Computed values

* amorphous InGaZnO4, hydroxyl's O at interstitial H (charge +1): r²SCAN (remark: such values missed their lab check; a learned potential made the glass; some sites aren't minima in HSE06; some sites include a lasting rearrangement of the glass) mean abs(C_Q) of ¹⁷O over 61 sites 5.54 MHz, lower end of the range of ¹⁷O C_Q magnitudes across 61 sites 3.66 MHz, ¹⁷O NMR quadrupolar coupling magnitude abs(C_Q), highest of 61 sites 7.81 MHz, 1σ spread in the magnitude of C_Q(¹⁷O) across 61 sites 0.94 MHz, unsigned ¹⁷O QCC (C_Q), avg. of the 4 O(1 Ga, 1 Zn) sites 6.01 MHz, unsigned ¹⁷O QCC (C_Q), avg. of the 7 O(1 Ga, 2 Zn) sites 5.46 MHz